sodium bismuth oxide (NaBiO$_2$) (C2/m) by MACE-MPA-0 (machine-learned potential) -> lowest zone-center optical phonon frequency (negative if imaginary) -68.95 cm⁻¹
YAlN2 (I41/amd) by PBEsol -> electron effective mass 0.33 m₀
willemite-II Si3N4 (I-43d) by LDA (remark: doubtful: it includes the strain energy of another functional's geometry) -> energy difference ΔE with respect to the P63/m phase 61.34 meV per atom
titanium tantalum oxide (TiTaO$_4$) (Cmmm) by PBEsol -> volumetric mass density 7.298 g/cc, mean nearest-neighbor separation 1.997 Å, unit-cell parameter a 6.619 Å, b lattice parameter 6.748 Å, c 2.984 Å, average distance from the Ti site to its 6 nearest neighbors 1.995 Å
C54 Si$_2$Ti, biaxially strained by +1% in the (001) plane by PBEsol -> density of electronic states g(E) within roughly 0.2 eV on either side of the Fermi level 0.373 states/eV per atom
gallium telluride (GaTe), free-standing 2D crystal, in-plane strain: -2%, biaxial by r²SCAN+rVV10 -> calculated lowest direct band-gap energy E$_{dir}$ 2.607 eV
yttrium aluminum oxide (YAlO$_3$) (P3m1) by r²SCAN -> volumetric mass density 4.462 g/cc, mean nearest-neighbor separation 1.952 Å, unit-cell parameter a 3.306 Å, c 6.444 Å, average distance from the Al site to its 4 nearest neighbors 1.884 Å [experiment: YAlO3 (orthorhombic perovskite, Pnma): density 5.35 g/cm³]
rock-salt HV by PBEsol -> density of electronic states g(E) within roughly 0.2 eV on either side of the Fermi level 0.772 states/eV per atom, mean Fermi speed 3.112 10⁵ m/s
W-Co-Al compound WCoAl (P3$_1$12) by LDA -> density of electronic states g(E) within roughly 0.2 eV on either side of the Fermi level 0.697 states/eV per atom
lutetium iron silicide (LuFe$_2$Si$_3$) (I4/mmm) by PBE -> maximum local spin moment 0.980 μ_B
PbSc2TiO6 (R32) by PBE+U -> electron effective mass 1.82 m₀
GeMg$_2$O$_6$Sn (R3) by MACE-MPA-0 (machine-learned potential) -> E$_f$ -2.21 eV/atom
As$_2$Ga$_3$P (Cmc2$_1$) by GFN1-xTB (tight binding) -> cell volume per atom 23.5 Å3/atom
Ga$_4$S$_2$SeTe (P3m1) by PBE+D3(BJ) -> calculated VBM–CBM gap 0.23 eV
tungsten carbide (WC) (P6$_3$mc) by PET-MAD-S 1.6 (machine-learned potential) -> modulus of rigidity (Hill average) 37.13 GPa, Hill-averaged Young's modulus 106.3 GPa, C$_{11}$ 286.7 GPa, C$_{12}$ 200.8 GPa, C$_{13}$ 244.9 GPa, C$_{33}$ 542.2 GPa [experiment: WC (P-6m2): shear modulus 270 GPa (ceramic, typical value); WC (hexagonal, P-6m2): Young's modulus 706 GPa]
CuAu-ordered AsGa$_2$P by GW (G0W0 from PBE) -> calculated lowest direct band-gap energy E$_{dir}$ 2.036 eV [experiment: GaP0.5As0.5 (alloy, F-43m): smallest direct gap 2.04 eV (polycrystal, 1e+17 carriers per cm³, 300 K, electroreflectance)]